- a-InGaZnO4, O atom (bonded to 1 In, 1 Ga and 1 Zn; 2.74 Å from the defect) at interstitial H (charge -1; as H on metal; nearest metals Zn at 1.6 Å, Zn at 1.7 Å, Zn at 3.0 Å, Ga at 3.1 Å and Zn at 3.2 Å): r2SCAN (remark: such values missed their lab check; a learned potential made the glass; usually not the lowest form at this charge) ¹⁷O NMR quadrupolar coupling parameter C_Q 4.44 MHz, quadrupolar asymmetry parameter η_Q 0.64